At the r2SCAN+rVV10 level, a free-standing (001) film of 6 cation layers cut from tetragonal (P42/nmc) Hf0.5Zr0.5O2 (indexed on a 3.6 × 3.6 × 5.2 Å cell, Hf and Zr in alternate planes, with 2 H2O taken up on each face per 26 Å² cell) (remark: not checked against measurements; it may have no barrier to the lower form; sensitive to the arrangement of H; only metastable; the k-mesh can miss a band edge) shows a two-surface average ionization energy (IE) of 6.52 eV, an EA (average of both surfaces) of 1.79 eV and a computed band gap (counting any surface states) of 4.7 eV.
At the r2SCAN+rVV10 level, a free-standing (001) slab of polar orthorhombic (Pca21) HfO2 with 8 cation layers (polar axis c, with 2 H2O taken up on each face and 1 × (H⁺ taken off on the positive face and H⁺ added on the negative face) per 26 Å² cell) (remark: not checked against measurements; sensitive to the arrangement of H; the k-mesh can miss a band edge) shows an ionization energy (IE) of the surface toward which the polarization points of 6.03 eV, an IE of the P⁻ face of 5.11 eV, a P+ surface electron affinity of 1.56 eV, an E_vac − E_CBM at the negative polar face of 0.64 eV and a computed band gap (counting any surface states) of 4.5 eV.
At the r2SCAN+rVV10 level, a freestanding ZrO2 membrane with (011) faces and 7 cation layers, derived from the centrosymmetric Pbcn polymorph (indexed on a 5.0 × 5.6 × 5.2 Å cell, bare) (remark: not checked against measurements; the Pbcn crystal isn't quite a minimum; the film left that phase as it relaxed, and what it became depends on the search; the k-mesh can miss a band edge) shows a two-surface average ionization energy (IE) of 6.75 eV, an EA (average of both surfaces) of 2.24 eV and a computed band gap (counting any surface states) of 4.5 eV.